First-principles data

MgZn4O5 (Immm) | PBEsol | Hill shear modulus 77.15 GPa | aggregate Young's modulus Y (VRH) 202.7 GPa | polycrystalline Poisson's ratio ν (Hill average) 0.314 | longitudinal sound velocity v_l (polycrystalline) 6.730 km s⁻¹ | v_t (polycrystal) 3.506 km s⁻¹
Nb2Hf2C3 (R3m) | r2SCAN | average volume per atom 13 A^3/atom